Calculated properties

## Pd₅P₂ (No. 15)
r2SCAN results
Pd–P nearest-neighbor distance: 2.31 Å

## LaNiP (P63/mmc)
r2SCAN results
Ni–P nearest-neighbor distance: 2.31 Å
La–Ni nearest-neighbor distance: 3.10 Å